Calculated properties

Si(100)-(2×1) slab with one OH at the same end of every dimer in a row and one H at the opposite end, F atom (in a molecule with no bond to the surface; bonded to Cl) of intact adsorbed ClF3, adsorbed at an areal density of 0.85/nm² by r2SCAN on r2SCAN+rVV10 geometries (remark: the surface is metastable, as it has a lower form; at best metastable, as a reacted form is lower) → net Bader charge of the fluorine atom in the ground state -0.40 e
amorphous InGaZnO$_{4}$ with 6.9 OH/nm², band of the Ga-O stretch of OH bonded to Ga and Hf (mixed with the Hf-O stretch of OH bonded to Ga and Hf; one mode per cell) at the reacting site after the step O-HfCl3* + H2O → O-HfCl2(OH)* + HCl (earlier: HfCl4 binds at O-H and loses Cl as HCl), lateral cell size 1.2 nm² by rev-vdW-DF2 (remark: one small patch, and a learned potential made the glass; other bonds also changed, which the equation doesn't show; the product may have lower forms) → average length of the stretching bonds 2.001 Å
reaction in which aqueous H$_{2}$O$_{2}$ retains its O–O bond while splitting the Ge–N bond of a GeF$_{3}$-NH$_{2}$ cluster mimicking an oxidized germanium nitride surface, 3 extra explicit H2O, [etchant] = 1 M, associative pathway by ωB97M-V/SMD//B3LYP-D4 (remark: this method missed its lab check) → electronic energy of the pre-reaction complex with respect to the separated reactants -24.8 kJ mol⁻¹, electronic energy of intermediate 1 (adduct) referenced to the infinitely separated reactants -53.2 kJ mol⁻¹, E$_{el}$(TS2, H transfer) − E$_{el}$(separated reactants) -49.0 kJ mol⁻¹, electronic energy of the second reaction intermediate (adduct) measured from the reactants at infinite separation -69.3 kJ mol⁻¹, electronic energy of the third transition state (hydrogen transfer) with respect to the separated reactants -58.6 kJ mol⁻¹, IM3 adduct electronic energy (vs. free reactants) -102.5 kJ mol⁻¹
the reaction SiCl2OCH3* → SiClOCH3* + Cl* on Si-terminated HfSi(210) (axes b < c < a) by rev-vdW-DF2 → stretched Si-Cl bond length in the TS geometry (bond breaking) 2.79 Å, ν‡ (magnitude of the imaginary frequency, fixed slab) 89 cm⁻¹, net QTAIM charge on the adsorbate in the transition state -0.90 e, change in forward activation energy on including zero-point energy -0.01 eV
amorphous phase of Nb$_{2}$O$_{5}$, reaction Nb-O + CH3OH → Nb-OCH3 + H-O of one molecule with one Nb-O bond, breaking one 3.39 Å bond, chosen for its low saddle-point energy, between an attacked Nb with 5 O ligands and a leaving O linking 2 Nb at 113° and 134° to the bond by r2SCAN on r2SCAN+rVV10 geometries (remark: the same calculation in r2SCAN+rVV10 missed its lab check on reaction energies; a learned potential made the glass; other bonds change too; the search is unsure in glasses with a metal; the attacked bond doesn't fully break; counted from a lower form of the glass) → ΔE$_{r}$ with respect to the isolated gas molecule and the empty glass host (exothermic if < 0) -0.18 eV
hydroxylated monoclinic ZrO2(-111), with 4.5 bridging OH per nm², surface Zr atom (bonded to 6 O, and to S of the adsorbate; 1.3 Å below the adsorbate-free surface's top heavy atom) beside intact adsorbed BuSH, coverage 0.75 per nm² by r2SCAN ΔSCF on r2SCAN+rVV10 geometries (remark: its lab check passed, but had no case like this; at best metastable, as a reacted form is lower; a bond of the surface opens; less sure for a transition metal in a compound) → ΔE$_{B}$(Zr 3d5/2) relative to the substrate line 0.14 eV, initial-state part of BE(Zr 3d5/2) − BE(substrate Zr 3d5/2) 0.17 eV, final-state contribution to the Zr 3d5/2 core-level shift relative to the substrate peak -0.03 eV
non-crystalline In-Zn oxide of metal composition In:Zn = 2:1, O atom (of a hydroxyl; neighbours In at 2.13 Å (which has 6 O), In at 2.16 Å (6 O); H at 0.992 Å; 0.99 Å from the defect) at interstitial H (charge +1; as a hydroxyl; nearest metals In at 2.6 Å, In at 2.7 Å, In at 3.0 Å, In at 3.1 Å and In at 3.1 Å) by r2SCAN with a full core hole (remark: such values missed their lab check; a learned potential made the glass; includes a lasting rearrangement of the glass) → O K-edge onset energy relative to that of the same atom in the defect-free cell 1.70 eV, E$_{centroid}$(with defect) − E$_{centroid}$(without defect) for the same atom's O K-edge absorption 1.18 eV
amorphous SiO$_{2}$ with an OH coverage of 4.1 nm⁻², etch step (*O)2SiF(OH) + HCl(g) → (*O)2SiClF + H2O(g) (HCl replacing OH), Si site, starting bonds (Å): F 1.59, O 1.59, O 1.61, O 1.63, cell 1.45 nm² by ωB97M-V//r2SCAN+rVV10 (remark: r2SCAN+rVV10 missed its lab check on barriers; one patch of a glass that a learned potential made; one site of one small amorphous model; the reference surface relaxed to a lower form; the surface is metastable, as it has a lower form) → energy barrier from the adsorbed state 0.92 eV
N diffusion toward the bulk at the Al-terminated NiAl(100) surface, weakest-bound atom of a 4.5 atoms/nm² N adlayer (3 per supercell), from its preferred adsorption site to its preferred subsurface site in the top 2.15 Å, others still adsorbed by BEEF-vdW + harmonic transition-state theory on rescaled rev-vdW-DF2 geometries and vibrations (remark: not checked against measurements) → log₁₀ k (T = 200 °C, k in s⁻¹) -7.4, log₁₀ k (T = 300 °C, k in s⁻¹) -3.9, log₁₀ k (T = 400 °C, k in s⁻¹) -1.4
hexagonal molybdenum monophosphide (MoP) (space group P-6m2), vacancy-mediated migration of Rh, occupying the Mo lattice site, associated with a missing Mo atom by optB86b-vdW on r2SCAN geometries (remark: the same calculation in r2SCAN missed its lab check) → extrinsic diffusion activation energy (fixed vacancy concentration) 3.57 eV
clean (110) surface of rutile-phase SnO$_{2}$ following HBr adsorption to a coverage of 7.0 molecules/nm², removal of one surface atom as SnBr4(g), lateral cell area of 1.29 nm² by rev-vdW-DF2//r2SCAN+rVV10 (remark: not checked against measurements; a rebuilt layer, which a real surface needn't reach; an upper bound; sensitive to the slab's thickness) → removal energy of the most easily removed site found, with surface species providing any ligands 2.42 eV
gaseous AlH(vinyl), name: hydrido(vinyl)aluminium by G0W0@ωB97X-D3(BJ)//ωB97X-D3(BJ) (remark: not checked against measurements) → binding energy of the occupied level numbered 7 from the HOMO, degenerate sets counted once 14.3 eV, binding energy of the occupied level numbered 8 from the HOMO, degenerate sets counted once 16.0 eV, binding energy of the occupied level numbered 9 from the HOMO, degenerate sets counted once 18.9 eV, binding energy of the occupied level numbered 10 from the HOMO, degenerate sets counted once 24.1 eV
MgO (space group Fm-3m), Al on Mg's site next to a vacancy of Mg, in its lowest form at each charge by HSE06 (remark: the supercell may bias an open shell's anisotropy; not checked against measurements) → lower bound over defect orientations of the formation energy change per unit tensile biaxial strain in the (001) plane, defect charge 0 31 meV/%, max. slope of formation energy vs. (001) biaxial tensile strain across orientational variants of the defect, charge 0 41 meV/%, strain derivative of the defect formation energy for uniaxial stress along [110] (tensile strain positive), charge state 0, minimum over defect orientations 1 meV/%, highest slope of formation energy vs. tensile strain among defect orientations, uniaxial stress along [110], charge 0 28 meV/%
tellurium-doped AlSb (F-43m) with a dopant concentration of 5.4×10²⁰ atoms/cm³ (3.12% of the antimony replaced), periodic impurity array (q = 0), undoped r2SCAN+rVV10 latt. params., w/o SOC by TASK on r2SCAN geometries (remark: the same calculation in HSE06 missed its lab check) → calculated energy gap change due to doping, between the band edges of host character -0.025 eV
amorphous In-Ga oxide (In:Ga = 1:5), O atom (bonded to 3 Ga; 3.84 Å from the defect) at an O vacancy holding one H (charge +1; as H on metal; the missing O was bonded to 1 In and 2 Ga; nearest metals Ga at 1.7 Å, In at 2.1 Å, Ga at 2.3 Å, Ga at 3.2 Å and Ga at 3.4 Å) by LAK on r2SCAN geometries (remark: such values missed their lab check; a learned potential made the glass) → nuclear quadrupole coupling constant C_Q of ¹⁷O 6.29 MHz
transition state for gas-phase ligand exchange between Co(CH$_{2}$CHCH$_{2}$)(CO)$_{3}$ and TiCl$_{4}$ to give CoCl(CO)$_{3}$ and Ti(CH$_{2}$CHCH$_{2}$)Cl$_{3}$, step 2 of the 2-step path with 2S+1 = 1 by ωB97X-D3(BJ) → titanium–carbon distance for the bond that the reaction forms 2.08 Å, Ti-C MBO (bond formed on reaction) 1.26